a free-standing (101) film of 6 cation layers cut from rutile (P42/mnm) TiO2, 2×1 cell, with 2 × (O replaced by 2 F) on each face per 50 Å² cell / PBEsol on r2SCAN+rVV10 geometries (remark: not checked against measurements) / surface formation energy (mean of both faces, relative to the crystal and free HF and H2O at 0 K) -0.05 J/m² / ΔE per O → 2 F exchange vs. the bare slab (HF in, H2O out, negative if favorable) -1.844 eV / absolute vacuum-level difference between the two surfaces 0.00 eV
a free-standing (100) film of 6 cation layers cut from rutile (P42/mnm) SnO2, bare / LDA on r2SCAN+rVV10 geometries (remark: not checked against measurements) / surface formation energy (mean of both faces) 1.54 J/m² / total energy referenced to the bulk rutile structure (space group P42/mnm) 485.9 meV per cation / absolute vacuum-level difference between the two surfaces 0.00 eV
isolated slab with 8 metal-atom layers built from bulk ferroelectric Pca21 HfO2 in the (011) orientation, polar axis c, with 4 H2O taken up on each face and 1 × (H⁺ taken off on the positive face and H⁺ added on the negative face) per 37 Å² cell / r2SCAN+rVV10 (remark: not checked against measurements) / surface formation energy (mean of both faces, relative to the crystal and free H2O at 0 K) -0.45 J/m² / formation energy relative to monoclinic P21/c bulk and gas-phase H2O at 0 K -85.0 meV per cation / relative energy of the parent bulk polymorph, referenced to bulk monoclinic P21/c 44.8 meV per cation
freestanding (211)-oriented antipolar Pbca ZrO2 thin film with a thickness of 5 cation layers, indexed on a 10.1 × 5.3 × 5.1 Å cell, at -1.5% biaxial strain, bare / LDA on r2SCAN+rVV10 geometries (remark: not checked against measurements) / surface formation energy (mean of both faces, relative to the equally strained crystal) 1.37 J/m² / total energy referenced to the zero-strain bulk monoclinic phase (space group P21/c) 399.2 meV per cation / ΔE_bulk of the parent crystal at the same strain vs. the strain-free m-phase (P21/c) 21.7 meV per cation / absolute vacuum-level difference between the two surfaces 0.00 eV